Calculated properties

H3O⁺-mediated Si–C bond hydrolysis in Si(OSiH3)3–CH3 (low-k SiCOH cluster model) in aqueous solution, microsolvated by 3 additional H2O, c(etchant) = 1 mol/L, direct path without an adduct
functional: DLPNO-CCSD(T)/CBS//B3LYP-D4 plus ωB97M-V/SMD solvation
remark: this method missed its lab check; probably too high, as the hydronium must stay beside the bond
Gibbs energy of the reactant complex relative to the separated reactants (25 °C): 45.2 kJ/mol
Gibbs energy of the transition state relative to the separated reactants (Si-O forms, Si-C breaks and 3 H transfers, 25 °C): 210.0 kJ/mol
Gibbs energy of the product complex relative to the separated reactants (25 °C): -36.7 kJ/mol

a-InGaZnO4 (low density, 5.24 g/cc), In atom (bonded to 7 O at 2.11 to 2.63 Å), quenched, defect-free, sample ID 2
functional: r2SCAN with semicore states
remark: such values missed their lab check, which had only other elements; a learned potential made the glass
quadrupole coupling C_Q of ¹¹⁵In: 201 MHz

amorphous Si3N4 with 4.3 NH2 and 4.3 NH per nm², reaction N-H* + Mo(NMe2)4 → N-Mo(NMe2)3* + HNMe2 (Mo(NMe2)4 = tetrakis(dimethylamido)molybdenum), 1.16 nm² cell, gas at 10 Pa
functional: transition-state theory on optB88-vdW//r2SCAN+rVV10
remark: r2SCAN+rVV10 missed its lab check on sticking probabilities; a structure isn't fully relaxed; its edge-sharing tetrahedra may be unusually reactive; one patch of a glass that a learned potential made; the adsorbed and transition states count from slightly different forms of the surface; the slab has a lower form
log10 of the net rate per site in s⁻¹, ignoring competing reactions (150 °C): 0.6
log10 of the net rate per site in s⁻¹, ignoring competing reactions (250 °C): -0.1
log10 of the net rate per site in s⁻¹, ignoring competing reactions (350 °C): -0.5
log10 of the net rate per site in s⁻¹, ignoring competing reactions (450 °C): -0.8

orthorhombic NiSi (space group No. 62), Ag_Si, chemical potentials bounded by the elemental phases or spontaneous vacancy formation, competing compounds not considered
functional: PBEsol on r2SCAN geometries
remark: not checked against measurements
solution energy (Ni-rich, Ag from bulk Ag): 0.80 eV
solution energy (Si-rich, Ag from bulk Ag): 1.98 eV

breakdown of Ti(NH2)Br already adsorbed on N/Ti-terminated TiN(100) into TiBr* and NH2*
functional: optB88-vdW//rev-vdW-DF2
remark: the same calculation in rev-vdW-DF2 missed its lab check
activation barrier from the adsorbed reactant: 1.92 eV

wurtzite GaN (space group P63mc), Re on Ga's site, net spin 0 μB at charge +4 and 1 μB at charge +3
functional: r2SCAN meta-GGA
remark: an unsure charge correction; one charge would lose its carrier to a band; such values missed their lab check
relaxation energy (charge +4, from the geometry of charge +3): 0.51 eV
Huang Rhys factor (charge +4, from the geometry of charge +3): 10
effective phonon energy (charge +4, along the +4/+3 configuration coordinate): 43 meV
relaxation energy (charge +3, from the geometry of charge +4): 0.55 eV
Huang Rhys factor (charge +3, from the geometry of charge +4): 11
effective phonon energy (charge +3, along the +4/+3 configuration coordinate): 44 meV

reaction Mo(N(CH3)2)* + H* → Mo* + HN(CH3)2* on Mo(111)
functional: rev-vdW-DF2
remark: this method puts whole depositions too far uphill
reaction energy (each species adsorbed separately): 0.84 eV

Si, Ge_Si–Fe_i pair, charge +1, spin 3/2, about Cs symmetry, nucleus: Si with 4 Si at 2.33 to 2.39 Å and 1 Fe at 2.47 Å, 2.47 Å from the atom with the most spin
functional: PBEsol on HSE06 geometries
remark: the isotropic part lacks core polarization
isotropic ²⁹Si hyperfine coupling a: 1.58 MHz
axial ²⁹Si hyperfine coupling b (A∥ = a + 2b): 1.15 MHz

the reaction CH3O* → CH3* + O* on Ru(10-15)
functional: harmonic transition-state theory on optB88-vdW//rev-vdW-DF2
remark: the same calculation in rev-vdW-DF2 missed its lab check on barriers
log10 of the forward rate constant in s⁻¹ (200 °C): -1.3
log10 of the forward rate constant in s⁻¹ (300 °C): 1.2
log10 of the forward rate constant in s⁻¹ (400 °C): 3.0
log10 of the backward rate constant in s⁻¹ (300 °C, per site at unit coverages): -7.0

amorphous Al2O3 with 7.2 OH per nm², etch step *Al + *OH + HCl(g) + H2O(g) → *Al-Cl + H2O(g) + H2O(g) (HCl turning OH into H2O, with H2O as the proton's relay), 1.11 nm² cell
functional: r2SCAN+rVV10
remark: one patch of a glass that a learned potential made; other bonds change too; the saddle covers only a later part of the step; the saddle may be that of another motion; the surface is metastable, as it has a lower form
zero-point correction to the activation barrier (from an intermediate): 0.02 eV
zero-point correction to the transition-state energy (relative to the separated reactants): 0.15 eV

pristine RuAl (110) facet, Br atom (bonded to H, and to Ru of the surface) of intact adsorbed HBr, coverage = 1.00/nm2
functional: r2SCAN ΔSCF on r2SCAN+rVV10 geometries
remark: not checked against measurements; at best metastable, as a reacted form is lower
core-level Br 3d5/2 binding-energy shift (relative to Br bonded to H in gaseous HBr, after adding the adsorbate-free surface's work function): -1.86 eV
initial-state part of the Br 3d5/2 shift (relative to Br bonded to H in gaseous HBr, after adding the adsorbate-free surface's work function): 1.50 eV
final-state (screening) part of the Br 3d5/2 shift (relative to Br bonded to H in gaseous HBr, after adding the adsorbate-free surface's work function): -3.36 eV

bond scission of adsorbed Mo(PF3)4 that gives Mo(PF3)3* and PF3* on Si-terminated MoSi2(112) with the tetragonal crystal structure
functional: harmonic transition-state theory on rev-vdW-DF2
remark: this method missed its lab check on barriers; the surface itself rearranges
log10 of the forward rate constant in s⁻¹ (200 °C): 9.9
log10 of the forward rate constant in s⁻¹ (300 °C): 10.5
log10 of the forward rate constant in s⁻¹ (400 °C): 11.0